Computed values

- LaBrI2 in No. 63, +1.5% (010) biaxial strain: HSE06+D3 largest I–ligand distance in the first coordination shell 3.465 Å, strain perpendicular to the (010) plane -0.879 %
- Sn2LiI5 in No. 5, -1% uniaxial strain parallel to [100]: DFT (r2SCAN) largest I–ligand distance in the first coordination shell 3.459 Å, avg. transverse strain εT 0.262 %
- I8BrCl3 in No. 1: r2SCAN+D3(BJ) largest I–ligand distance in the first coordination shell 3.588 Å
- LuBrI2 in No. 11, -1.5% (010) biaxial strain: r2SCAN+D3(BJ) largest I–ligand distance in the first coordination shell 3.026 Å, strain perpendicular to the (010) plane 0.344 %